First-principles data

PBEsol run on diffusion of the pair of substitutional Ni and a vacancy on Si sites along the (131) twin boundary in C54 TiSi2, axes ordered a < b < c (remark: not checked against measurements) finished: diffusion barrier along [10-1] = 1.69 eV, migration activation energy in-plane, at right angles to [10-1] = 1.78 eV, lowest-direction migration energy relative to bulk = 0.89 eV, migration barrier in the easiest direction minus the bulk's, plus the segregation energy = -1.13 eV
r2SCAN run on diffusion of the pair of substitutional Si and a vacancy on Ni sites in bulk CsCl-type NiAl (remark: not checked against measurements; the defect's lowest form includes an antisite, and might come apart; a path might leave an antisite behind) finished: migration barrier Em = 2.51 eV
PBEsol on r2SCAN geometries run on MoP in P-6m2, no. 187, vacancy-mediated Sn diffusion, occupying the Mo lattice site, associated with a missing Mo atom (remark: not checked against measurements; a structure wasn't relaxed in its final electronic state; an upper bound; activation energies built on it missed their lab check) finished: Em in the (001) plane = 3.86 eV, upper limit on the migration energy for diffusion in all three dimensions = 4.37 eV, highest transition-state energy among the impurity hops, referenced to the ground-state impurity–vacancy complex = 0.73 eV
PBEsol run on diffusion of the pair of substitutional Al and a vacancy on Si sites along the (211) twin boundary in C11b MoSi2 (remark: not checked against measurements) finished: diffusion barrier along [1-20] = 1.61 eV, diffusion barrier along [21-5] = 1.61 eV, lowest-direction migration energy relative to bulk = 0.99 eV
RPBE on r2SCAN geometries run on PtAl2 in Fm-3m, Y migration by the vacancy mechanism, on Al's site, paired with a vacancy of Al (remark: not checked against measurements; activation energies built on it missed their lab check) finished: barrier to long-range 3D migration = 0.97 eV, highest transition-state energy among the impurity hops, referenced to the ground-state impurity–vacancy complex = 0.08 eV
PBEsol run on interstitial C atom diffusing along the (011) twin boundary of MnP-prototype NiSi (remark: not checked against measurements) finished: diffusion barrier along [100] = 1.37 eV, diffusion barrier along [01-1] = 1.45 eV, lowest-direction migration energy relative to bulk = 0.43 eV, migration barrier in the easiest direction minus the bulk's, plus the segregation energy = -0.22 eV
optB86b-vdW on r2SCAN geometries run on MoN in Pnma, no. 62, Ir_i migration, a > c > b (remark: not checked against measurements; the perfect host can distort, which makes this less sure) finished: diffusion barrier along [010] = 2.22 eV, Em in the (100) plane = 2.51 eV, barrier to long-range 3D migration = 2.93 eV, formation energy of the highest transition state for Ir migration, referenced to bulk Ir = 10.30 eV
RPBE on r2SCAN geometries run on ZrB2 in P6/mmm, no. 191, vacancy-mediated Si diffusion, occupying the Zr lattice site, associated with a missing Zr atom (remark: not checked against measurements; activation energies built on it missed their lab check) finished: Em in the (001) plane = 4.28 eV, upper limit on the migration energy for diffusion in all three dimensions = 7.93 eV, highest transition-state energy among the impurity hops, referenced to the ground-state impurity–vacancy complex = 4.28 eV
r2SCAN run on IrAl in Pm-3m, no. 221, vacancy-mediated Bi diffusion, occupying the Al lattice site, associated with a missing Al atom (remark: not checked against measurements; the ideal crystal is unstable in this method; an upper bound; activation energies built on it missed their lab check) finished: barrier to long-range 3D migration = 2.13 eV, highest transition-state energy among the impurity hops, referenced to the ground-state impurity–vacancy complex = 1.25 eV
RPBE on r2SCAN geometries run on NbN in P-6m2, no. 187, vacancy-mediated Cr diffusion, occupying the Nb lattice site, associated with a missing Nb atom (remark: not checked against measurements; activation energies built on it missed their lab check) finished: Em in the (001) plane = 2.48 eV, upper limit on the migration energy for diffusion in all three dimensions = 3.15 eV, highest transition-state energy among the impurity hops, referenced to the ground-state impurity–vacancy complex = 1.77 eV
PBEsol on r2SCAN geometries run on Ta5N6 in P63/mcm, no. 193, Na_i migration (remark: not checked against measurements; a lower path may be missing; may be a little too low, as the path may rely on the cell's periodic images) finished: Em in the (001) plane = 5.31 eV, upper limit on the migration energy for diffusion in all three dimensions = 8.67 eV, formation energy of the highest transition state for Na migration, referenced to bulk Na = 5.83 eV
PBEsol run on c-BN, Br_i migration, path: the lowest for long-range travel, charge -1 (remark: not checked against measurements) finished: diffusion barrier = 3.66 eV
r2SCAN run on ZrN in Fm-3m, no. 225, vacancy-mediated Sb diffusion, occupying the Zr lattice site, associated with a missing Zr atom (remark: not checked against measurements; activation energies built on it missed their lab check) finished: barrier to long-range 3D migration = 3.74 eV, highest transition-state energy among the impurity hops, referenced to the ground-state impurity–vacancy complex = 1.23 eV
r2SCAN run on AuAl2 in Fm-3m, Mo migration by the vacancy mechanism, on Al's site, paired with a vacancy of Al (remark: not checked against measurements; activation energies built on it missed their lab check) finished: barrier to long-range 3D migration = 2.16 eV, highest transition-state energy among the impurity hops, referenced to the ground-state impurity–vacancy complex = 2.16 eV
PBEsol on r2SCAN geometries run on TaN in P-62m, no. 189, Pt_i migration (remark: not checked against measurements) finished: diffusion barrier along [001] = 3.07 eV, upper limit on the migration energy for diffusion in all three dimensions = 4.00 eV, energy of the true interstitial relative to the lowest-energy configuration, in which it occupies a host site = 1.79 eV, diffusion barrier between interstitial sites, excluding paths that rest on a host atom's site = 1.77 eV
optB86b-vdW on r2SCAN geometries run on Ti2N in P42/mnm, no. 136, Pd_i migration (remark: not checked against measurements) finished: diffusion barrier along [001] = 0.53 eV, barrier to long-range 3D migration = 2.42 eV, formation energy of the highest transition state for Pd migration, referenced to bulk Pd = 4.08 eV